CrC [Fm-3m, no. 225], -1.6% equibiaxial strain in (110) by revTPSS => theoretical band gap E_g 0.00 eV
Pt2CoAl [P4/mmm, no. 123] by DFT (PBEsol) => formation enthalpy -0.56 eV/atom
MgTi2B6 [P6/mmm, no. 191], in the MgSc2B6 lattice by DFT (PBEsol) => bulk resistivity at room temperature 17.9 μΩ cm
Mo3Cr [Immm, no. 71] by DFT (PBEsol) => DOS within ~0.2 eV of E_F 0.687 states/eV per atom, average Fermi velocity 5.951 10⁵ m/s
HfZrRu2Sb2 [P-4m2, no. 115], uniaxial [110] strain of -1.2% by HSE06 hybrid DFT => volume 20.5 Å^3/atom
MnPd5 [P-62m, no. 189], +6.75% [1-100]/[11-20] shear strain by HSE06 hybrid DFT (remark: not the ground state) => magnetic moment 0.98 μB/atom
ScIn2YN4 [R3m, no. 160] by r2SCAN meta-GGA => directional harmonic mean hole mass ⟨1/m_h*⟩⁻¹ 0.436 m0
TiSiC2 [P-4m2, no. 115] by r2SCAN meta-GGA => theoretical band gap E_g 0.82 eV
CdHg3Te4 [R3m], at 1.5 GPa by PET-MAD-S 1.6 (machine-learned potential) => volume 34.2 Å^3/atom
CsOsF6 [R-3m, no. 166] by r2SCAN+rVV10 => formation enthalpy -2.44 eV/atom
SrIrZn2 [R3m, no. 160] by DFT (PBEsol) => lowest q = 0 optical phonon frequency ν_opt (minus sign if imaginary) 66.04 cm^-1, phonon-limited basal-plane resistivity at room temperature 24.04 μΩ cm, phonon contribution to the c-axis resistivity at room temperature 74.32 μΩ cm, λ_e-ph 0.449, electron mean free path at room temperature 6.780 nm
Cd2Sn2P3Sb [C2, no. 5] by HISS => electron effective mass m* 0.09 m0
BaLa2Ca3 [P4/mmm] by HSE12s => volume 45.8 Å^3/atom
NiPt5Cu4Ga2 [C2/m, no. 12] by DFT (PBEsol) (remark: without LO-TO splitting) => maximum zone-center phonon frequency (no LO-TO splitting) 242 cm^-1
ZnAl6SiN8 [P-42m, no. 111] by DFT (PBEsol) => direction-averaged n(0) 2.218, signed birefringence (n_ε − n_ω) 0.024
IrNiSi4 [R-3m] by r2SCAN meta-GGA => a 3.916 Å, cell parameter along the c axis 19.22 Å, crystal density 7.087 g/cm³, average nearest-neighbor distance ⟨d_NN⟩ 2.363 Å
AgScSe2 [I-42d] by DFT (PBEsol) => lowest q = 0 optical phonon frequency ν_opt (minus sign if imaginary) 14.67 cm^-1, average electronic part of the relative permittivity 7.536, direction-averaged n(0) 2.745
ScNi4Pb [Cmmm], on the lattice of ScNi4Ga by r2SCAN meta-GGA => average nearest-neighbor distance ⟨d_NN⟩ 2.388 Å, ⟨d_NN⟩ (Pb site, 8-fold coordination) 2.459 Å
NiCu2 [I4/mmm] by vdW-DF-C09 => lowest q = 0 optical phonon frequency ν_opt (minus sign if imaginary) 179.1 cm^-1
KAl2NbO6 [C2/m, no. 12] by r2SCAN meta-GGA => formation enthalpy -2.81 eV/atom
WRhCu2 [P4/mmm, no. 123] by HSE06 hybrid DFT => volume 13.4 Å^3/atom
CoAg4Sn [C2/m, no. 12] by PET-OMat-S (machine-learned potential) => Hill shear modulus 22.74 GPa, Young's modulus (Voigt–Reuss–Hill average) 62.76 GPa, ν_H 0.380, v_L (polycrystal) 3.499 km/s, polycrystalline shear wave velocity 1.541 km/s, Debye characteristic temperature from elastic data 199.1 K
Sr3Li2Mg2P4 [P-3m1] by HSE06 hybrid DFT => theoretical band gap E_g 1.88 eV
Al2B4N5As [R3] by DFT (PBEsol) (remark: without LO-TO splitting) => maximum zone-center phonon frequency (no LO-TO splitting) 1182 cm^-1